First-principles data

RuPtO4 [Cmmm] (-1.2% biaxial strain in the (001) plane) was studied in DFT-PBEsol (remark: without LO-TO splitting), where its highest zone-center phonon frequency equals 754 cm⁻¹.
trigonal MnNi3Ga2 [P-3m1] was studied in OFR2, where its volume equals 11.7 Å³ per atom.
tetragonal NiAg2 [I4/mmm] was studied in DFT-PBEsol, where its shear modulus (Hill average) equals 44.95 GPa, its Young's modulus (Hill average) equals 122.2 GPa, its elastic constant C11 equals 209.4 GPa, its elastic constant C12 equals 96.60 GPa, its elastic constant C13 equals 132.7 GPa and its elastic constant C33 equals 164.4 GPa.
Within DD-PBE0, SiSe2 [P6322] is found to have a calculated smallest direct gap of 1.444 eV.
Within DFT-PBEsol, monoclinic RbKSb2S4 [C2] ((001)-plane biaxial strain: +1.6%) is found to have a lowest optical phonon at the zone centre (negative if imaginary) of 42.64 cm⁻¹.
Within DFT (r2SCAN), Sn5Se4Te [Immm] is found to have a volume of 28.2 Å³ per atom.
Within v2-sregTM, monoclinic SiSe2F5 [C2/m] (sheared by +2.25% between the [100] and [010] axes) is found to have a density of states within about 0.2 eV of the Fermi level of 0.116 states/eV per atom.
Within DFT-PBEsol, CaScCu2Al2 [P-3m1] is found to have a volume of 18.7 Å³ per atom.
PbO [I4/m] (+3.6% shear strain between [100] and [001]) was studied in TASK, where its calculated band gap equals 2.68 eV. As measured, unstrained PbO (phase not stated) has a band gap of 2.8 eV.
Within DFT (LDA), tetragonal YPt2Li [I4/mmm] is found to have a volume of 16.6 Å³ per atom.
monoclinic CaTlSbBr2Cl4 [C2] (uniaxially strained by +3% along [001]) was studied in DFT (r2SCAN), where its lattice constant a equals 7.156 Å, its lattice constant b equals 12.18 Å, its lattice constant c equals 7.158 Å, its density equals 3.557 g/cm³, its mean distance to the nearest neighbour equals 2.772 Å and its shortest distance from Sb to its first shell of neighbours equals 2.663 Å.
YIn2AlN4 [Pmm2] was studied in RPA@r2SCAN, where its formation energy equals -0.74 eV per atom.
Within DFT (r2SCAN), monoclinic WAlS4 [P2_1/c] is found to have a formation energy of -0.70 eV per atom.
Cd3AsBr3 [Pm] was studied in DFT (r2SCAN) (remark: doubtful), where its mean electronic relative permittivity equals 4.638 and its long-wavelength refractive index (mean over directions) equals 2.154.
rhombohedral BaErB2O6 [R-3] was studied in OFR2, where its volume equals 13.6 Å³ per atom.
Within TM, hexagonal KBC [P6_3/mmc] is found to have a median energy of the optical transitions of 2.144 eV.